We ran PET-MAD-S 1.6 (machine-learned potential) on B4As3P (space group P63mc) and found that its formation energy is -0.17 eV per atom.

We ran rVV10 on an ultrathin sheet of Sb6SSe3Te5 (space group Cm) (1 layer) and found that its formation energy is -0.10 eV per atom.

We ran DFT (PBEsol) on the (110) surface of Ta4Nb5Rh (space group P4/mmm) (9.2 Å film) and found that its density of states within about 0.2 eV of the Fermi level is 1.176 states/eV per atom.

When sulfur at the boron position in hexagonal titanium diboride (1 in 16) is calculated with DFT (PBEsol), the substitution energy is 4.05 eV.

We ran DFT (PBEsol) on ordered Cd0.75Hg0.25Se (space group Pmn21) and found that its volume is 28.3 Å³ per atom.

We ran DFT (PBEsol) on Bi substituting for Sn in Ag2FeSnS4 (space group Fmm2) (1 in 4) (remark: doubtful) and found that its net spin moment of the cell is 0.202 μB and its largest spin moment on one atom is 3.034 μB.

When a neutral Te vacancy (next to 3 Mo) in WMo3S6Te2 (space group Pm) (24-atom cell) is calculated with GW (G0W0 from r²SCAN), the theoretical widest gap near the Fermi level is 0.535 eV and the theoretical gap between filled and empty levels is 0.535 eV.

When the (11-20) surface of LaYS2 (space group R-3m) (3.9 Å film) is calculated with r2SCAN meta-GGA, the surface energy is 1.12 J/m².

We ran HSE06 hybrid DFT on Nb3SnS6 (space group P6322) and found that its density of states within about 0.4 eV of the Fermi level is 0.263 states/eV per atom.

We ran DFT (PBEsol) on the (11-20) surface of ordered Cd0.25Hg0.75S0.5Te0.5 (space group R3m) (8.7 Å film) and found that its surface energy is 0.14 J/m².

When zirconium at the lanthanum position in NP-LaPdSn (1 in 8) is calculated with r²SCAN+SOC, the density of states within about 0.4 eV of the Fermi level is 0.608 states/eV per atom.

We ran r2SCAN meta-GGA on a neutral aluminum-on-cobalt antisite defect in CoGa4Al (space group I4/mcm) (24-atom cell) and found that its density of states within about 0.4 eV of the Fermi level is 0.266 states/eV per atom.

When a neutral molybdenum-on-tantalum antisite defect (site 4 of 5) in Ta7Mo (space group Pmmm) (32-atom cell, Mo-rich) is calculated with mBEEF (remark: doubtful: it includes the strain energy of another functional's geometry), the formation energy is -0.12 eV.

We ran HSE06+D3(BJ) on germanium carbide (space group P2/m) and found that its theoretical smallest direct gap is 1.126 eV.

When the (110) surface of PdNi4 (space group I4/m) (8.0 Å film) is calculated with HSE06 hybrid DFT (remark: doubtful: the run may have ended in a false, metastable or unconverged electronic or spin state), the work function is 4.11 eV.

We ran HSE06 hybrid DFT on the (001) surface of Ca2CdO3 (space group Immm) (15.0 Å film) and found that its mean distance to the nearest neighbour is 2.313 Å, its distance between the film's outermost nuclei is 13.21 Å and its shortest distance between two atoms is 2.241 Å.